a-ScTiZrLaOx (Sc:Ti:Zr:La = 29:27:25:19) by r²SCAN+rVV10 (remark: a learned potential made the glass) → harmonic heat capacity (100 K) 0.199 J/(g K), harmonic heat capacity (150 K) 0.312 J/(g K), harmonic heat capacity (200 K) 0.399 J/(g K), harmonic heat capacity (250 K) 0.463 J/(g K), harmonic heat capacity (300 K) 0.509 J/(g K), harmonic heat capacity (400 K) 0.566 J/(g K)
amorphous C91H9 at 2.276 g/cm³ by r²SCAN+rVV10 (remark: a learned potential made the glass) → harmonic heat capacity (500 K) 1.33 J/(g K), harmonic heat capacity (600 K) 1.51 J/(g K)
amorphous Sn51Ga49 oxide by r²SCAN+rVV10 (remark: a learned potential made the glass) → harmonic heat capacity (500 K) 0.496 J/(g K), harmonic heat capacity (600 K) 0.514 J/(g K)
a-Ge–Te–Se (6 at.% Ge, 83 at.% Te and 11 at.% Se) by r²SCAN+rVV10 (remark: a learned potential made the glass) → harmonic heat capacity (500 K) 0.208 J/(g K), harmonic heat capacity (600 K) 0.208 J/(g K)
Co–Fe–Zr–B amorphous alloy (64 at.% Co, 12 at.% Fe, 9 at.% Zr and 15 at.% B) by r2SCAN (remark: a learned potential made the glass) → harmonic heat capacity (100 K) 0.227 J/(g K), harmonic heat capacity (150 K) 0.312 J/(g K), harmonic heat capacity (200 K) 0.360 J/(g K), harmonic heat capacity (250 K) 0.389 J/(g K), harmonic heat capacity (300 K) 0.407 J/(g K), harmonic heat capacity (400 K) 0.428 J/(g K)
a-Hf-Al-Zr-O-N (cation ratio Hf:Al:Zr = 80:11:9, N/(N+O) = 0.19) by r²SCAN+rVV10 (remark: a learned potential made the glass) → harmonic heat capacity (100 K) 0.117 J/(g K), harmonic heat capacity (150 K) 0.175 J/(g K), harmonic heat capacity (200 K) 0.222 J/(g K), harmonic heat capacity (250 K) 0.258 J/(g K), harmonic heat capacity (300 K) 0.285 J/(g K), harmonic heat capacity (400 K) 0.319 J/(g K)
amorphous Ge12Te88 by r²SCAN+rVV10 (remark: a learned potential made the glass) → harmonic heat capacity (100 K) 0.172 J/(g K), harmonic heat capacity (150 K) 0.189 J/(g K), harmonic heat capacity (200 K) 0.196 J/(g K), harmonic heat capacity (250 K) 0.199 J/(g K), harmonic heat capacity (300 K) 0.201 J/(g K), harmonic heat capacity (400 K) 0.203 J/(g K)
a-HfGaOx (Hf:Ga = 70:30) by r²SCAN+rVV10 (remark: a learned potential made the glass) → harmonic heat capacity (100 K) 0.130 J/(g K), harmonic heat capacity (150 K) 0.192 J/(g K), harmonic heat capacity (200 K) 0.241 J/(g K), harmonic heat capacity (250 K) 0.278 J/(g K), harmonic heat capacity (300 K) 0.306 J/(g K), harmonic heat capacity (400 K) 0.341 J/(g K)
Ca–Zr–Si–B amorphous alloy (54 at.% Ca, 7 at.% Zr, 15 at.% Si and 24 at.% B) by r2SCAN (remark: a learned potential made the glass) → harmonic heat capacity (100 K) 0.388 J/(g K), harmonic heat capacity (150 K) 0.496 J/(g K), harmonic heat capacity (200 K) 0.558 J/(g K), harmonic heat capacity (250 K) 0.596 J/(g K), harmonic heat capacity (300 K) 0.622 J/(g K), harmonic heat capacity (400 K) 0.654 J/(g K)
a-Zr-Hf-Ba-O-N (cation ratio Zr:Hf:Ba = 54:38:8, N/(N+O) = 0.5) by r²SCAN+rVV10 (remark: a learned potential made the glass) → harmonic heat capacity (100 K) 0.138 J/(g K), harmonic heat capacity (150 K) 0.204 J/(g K), harmonic heat capacity (200 K) 0.255 J/(g K), harmonic heat capacity (250 K) 0.293 J/(g K), harmonic heat capacity (300 K) 0.321 J/(g K), harmonic heat capacity (400 K) 0.356 J/(g K)
Fe–Ti–P amorphous alloy (69 at.% Fe, 14 at.% Ti and 17 at.% P) by r2SCAN (remark: a learned potential made the glass; some cells are partly ordered) → harmonic heat capacity (100 K) 0.257 J/(g K), harmonic heat capacity (150 K) 0.351 J/(g K), harmonic heat capacity (200 K) 0.402 J/(g K), harmonic heat capacity (250 K) 0.430 J/(g K), harmonic heat capacity (300 K) 0.448 J/(g K), harmonic heat capacity (400 K) 0.466 J/(g K)
amorphous Fe60Al19B14Si7 by r2SCAN (remark: a learned potential made the glass) → harmonic heat capacity (100 K) 0.248 J/(g K), harmonic heat capacity (150 K) 0.363 J/(g K), harmonic heat capacity (200 K) 0.433 J/(g K), harmonic heat capacity (250 K) 0.478 J/(g K), harmonic heat capacity (300 K) 0.506 J/(g K), harmonic heat capacity (400 K) 0.540 J/(g K)